Computed values

PBE run on Hf3TiC2N2 (P4mm) finished: lowest zone-center optical phonon frequency (negative if imaginary) = 107.5 cm^-1
SevenNet-0 (machine-learned potential) run on monoclinic Ni2GeSi (P2_1) finished: lowest zone-center optical phonon frequency (negative if imaginary) = 86.01 cm^-1
SevenNet-0 (machine-learned potential) run on tetragonal In2TeSe (P4/mmm) finished: lowest zone-center optical phonon frequency (negative if imaginary) = -38.68 cm^-1
MACE-MPA-0 (machine-learned potential) run on orthorhombic NiAg2Al5 (Pmm2) finished: lowest zone-center optical phonon frequency (negative if imaginary) = 53.90 cm^-1
PBE run on CsRbGa2S4 (C2) finished: lowest zone-center optical phonon frequency (negative if imaginary) = 18.48 cm^-1, average high-frequency dielectric constant = 3.667
MACE-MPA-0 (machine-learned potential) run on RbRu2Ge2 (Fddd) finished: lowest zone-center optical phonon frequency (negative if imaginary) = 61.50 cm^-1
PBEsol run on trigonal CoPdNi (P3m1) finished: lowest zone-center optical phonon frequency (negative if imaginary) = 96.28 cm^-1
PET-OMat-S (machine-learned potential) run on tetragonal LaSH (P4/nmm) finished: lowest zone-center optical phonon frequency (negative if imaginary) = 95.82 cm^-1